{"compound": "NaLi2AsO4", "space_group": "Pmn21", "method": "hybrid DFT (HSE06)", "formation energy [eV/atom]": -1.9}
{"compound": "TlCrO3", "space_group": "Pnma", "method": "r2SCAN+U", "bulk modulus [GPa]": 196}
{"compound": "Mg4CdSe5", "space_group": "Cmc21", "method": "DFT (r2SCAN)", "calculated band gap [eV]": 2.8}
{"compound": "Sc4PdZn3", "space_group": "P4/mmm", "method": "a learned potential, harmonic, on a structure that the potential relaxed and DFT didn't", "lowest optical phonon at Γ (negative if imaginary) by a learned potential [cm⁻¹]": 81, "highest phonon at Γ without the LO shift by a learned potential [cm⁻¹]": 247, "lowest phonon among the waves that double the cell (negative if imaginary) by a learned potential [cm⁻¹]": 42, "most imaginary phonon (negative, or 0 if there is none) by a learned potential [cm⁻¹]": 0, "top of the phonon spectrum by a learned potential [cm⁻¹]": 266, "mean phonon frequency by a learned potential [cm⁻¹]": 154}
{"compound": "Zn2InPN4", "space_group": "Pmn21", "method": "DFT (r2SCAN)", "remark": "without LO-TO splitting", "highest zone-center phonon frequency [cm-1]": 899}
{"compound": "AgCdInSe3", "space_group": "I-42d", "system": "temperature: 300", "method": "r2SCAN+rVV10", "lattice thermal conductivity along c at 300 K by the Boltzmann equation in r2SCAN [W/(m K)]": 0.79}
{"compound": "Ba4P2O", "space_group": "P21/c", "system": "(10-2) facet", "method": "DFT (r2SCAN)", "ionization energy [eV]": 2.3}
{"compound": "cubic ZnTe", "method": "hybrid DFT (HSE06)", "calculated least direct gap [eV]": 2.32, "measured": "band gap 2.28 eV (cubic, 300 K, direct)"}
{"compound": "SrNdPt4", "space_group": "F-43m", "method": "r2SCAN, from the optical spectrum", "plasma energy of the free electrons [eV]": 4.54}
{"compound": "CsBa2Bi2O7", "space_group": "I4/mmm", "method": "Meep, on r2SCAN", "wire-grid extinction ratio at 365 nm [dB]": 5.2, "wire-grid transmittance at 365 nm [%]": 79}
{"compound": "LaGaTe2", "space_group": "P21/m", "method": "DD-r2SCANH with spin-orbit coupling", "excess of the least direct gap over the band gap by DD-r2SCANH [eV]": 0.04}
{"compound": "matlockite (PbClF)", "space_group": "P4/nmm", "method": "Boltzmann equation in r2SCAN", "mean width of the phonons, as a share of their frequency, at 300 K by the Boltzmann equation in r2SCAN [%]": 10.77}
{"compound": "Ti3ON", "space_group": "Imm2", "method": "r2SCAN+rVV10", "net magnetic moment [μB/atom]": 0.0}
{"compound": "Pd3Ag4", "space_group": "R-3m", "method": "DFT (r2SCAN)", "shear modulus [GPa]": 45, "Young's modulus [GPa]": 121}
{"compound": "Pb3SnTe4", "space_group": "R-3m", "system": "temperature: 300", "method": "r2SCAN+rVV10", "lattice thermal conductivity along c at 300 K by the Boltzmann equation in r2SCAN [W/(m K)]": 1.04}
{"compound": "YbZn2P2", "space_group": "P-3m1", "method": "DFT (r2SCAN)", "free path beyond which half of the heat is carried at 300 K by the Boltzmann equation in r2SCAN [nm]": 45.6, "share of the heat-carrying phonons' scattering that is by four-phonon collisions at 300 K by the Boltzmann equation in r2SCAN [%]": 10.0}